Simulation summary

## α-cristobalite SiO2(101) surface with 4.9 single silanol groups per nm², band of the torsion of OH bonded to Hf (one mode per cell) at the reacting site before the step O-Hf(C5H5)(NMe2)(OH)* + H2O → O-Hf(C5H5)(OH)2* + HNMe2 (earlier: HfCp(NMe2)3 binds at O-H and loses NMe2 as HNMe2, then H2O replaces the grafted group's NMe2 with OH, releasing HNMe2), in-plane cell area of 1.6 nm²
r2SCAN+rVV10 results
remark: not checked against measurements; less sure, as it couples to atoms that were held
integrated IR absorption intensity per cell, polarised along the surface normal: 45 km/mol